{"compound": "Ca2Se4Si", "space_group": "Pnma, no. 62", "method": "r2SCAN+rVV10", "magnetic moment [μB/atom]": 0.00}
{"compound": "Ho2O2Se", "space_group": "P-3m1, no. 164", "method": "r2SCAN", "electrons' distance to the next band at their edge [eV]": 2.57, "holes' least distance to the next band, among the states near their edge [eV]": 0.00, "hole mass in the lightest direction [mₑ]": 0.52, "hole mass in the heaviest direction [mₑ]": 4.53, "distance from the holes' edge to the other spin's [eV]": 0.00, "holes' distance to the next band at their edge [eV]": 0.00}
{"compound": "strontium cobalt oxide (SrCoO3)", "space_group": "C2/m, no. 12", "method": "r2SCAN", "formation energy [eV/atom]": -2.01}
{"compound": "calcium magnesium zinc nitride (CaMgZnN2)", "space_group": "P3m1, no. 156", "method": "HSE06", "formation energy [eV/atom]": -0.63}
{"compound": "HfNdO6Sb", "space_group": "P312, no. 149", "method": "HSE06", "electronic permittivity": 3.62, "lowest optical vibration at Γ [cm⁻¹]": 101, "highest vibration at Γ, with the longitudinal shift [cm⁻¹]": 702}
{"compound": "anti-Ruddlesden-Popper OSb2Sr4", "space_group": "I4/mmm, no. 139", "method": "r2SCAN+rVV10", "formation energy [eV/atom]": -1.84}
{"compound": "Ta3Pd", "space_group": "Pm-3n", "system": "(111) surface", "method": "r2SCAN", "surface energy [J/m2]": 2.61}
{"compound": "ordered Hg0.25Cd0.75Se", "space_group": "P-4m2, no. 115", "method": "r2SCAN+rVV10", "density [g/cm³]": 6.21, "energy above competing phases [meV/atom]": 9, "cohesive energy [eV/atom]": 2.53}